Calculated properties

Q: What does r2SCAN+rVV10 give for N on S's site beside N on S's site in the same plane in free-standing monolayer 2H-MoS2 (remark: a lower bound, as the guest's own compounds aren't counted; not checked against measurements)?
A: The E_form of the neutral defect, Mo-rich, N reference: N2 gas is 0.81 eV and the E_form of the neutral defect, S-rich, N reference: N2 gas is 3.58 eV.

Q: What does r2SCAN+rVV10 give for vanadium on Se's site in free-standing monolayer 2H-WSe2 (remark: not checked against measurements)?
A: The formation energy when neutral (from bcc V and solid Se) is 3.91 eV.

Task: estimate the r2SCAN+rVV10 result for free-standing 2H-MoTe2 monolayer containing Ti_Mo beside V_Te (remark: not checked against measurements).
Answer: formation energy when neutral (from hcp Ti, bcc Mo and solid Te) 1.64 eV

Q: What does r2SCAN+rVV10 give for an adatom of S on free-standing monolayer WS2 (2H) under 2% biaxial compression (remark: not checked against measurements)?
A: The E_form of the neutral defect relative to bulk α-S is 1.22 eV, the E_form of the neutral defect, W-rich is 2.47 eV and the E_form of the neutral defect, S-rich is 1.22 eV.